HISS gives the (110) facet of FeNaCs2Cl6 double perovskite (t_film = 10.9 Å) a largest spin moment on one atom of 4.260 μB.